Calculated properties

Crystal  System  Functional  Remark  Core-level O 1s binding energy (from the vacuum level of the adsorbate-free surface, calibrated to one measured line) [eV]  Core-level O 1s binding-energy shift (relative to the substrate's own line) [eV]
dried amorphous SiO$_{2}$ substrate with exposed, strained silicon sites and 1.4 × 10¹⁴ free OH groups per cm²  O atom (bonded to P, and to Si of the surface) of intact adsorbed BuPO3H2, at a coverage of 0.69/nm²  PBEsol ΔSCF on r2SCAN+rVV10 geometries  its lab check passed, but had no case like this; one small patch, and a learned potential made the glass; the surface is metastable, as it has a lower form; at best metastable, as a reacted form is lower  539.05  0.87
bare, unpassivated (0001) surface of the α polymorph of Al$_{2}$O$_{3}$  surface O atom (bonded to 5 Al; 2.2 Å below the adsorbate-free surface's top heavy atom) beside reacted Ta(NMe2)5 (split into C8H24N4Ta (on Al and O) and C2H6N (on Al)), at a coverage of 0.73/nm²  HSE06 ΔSCF on r2SCAN+rVV10 geometries  its lab check passed, but had no case like this; other products may be lower  535.44  0.21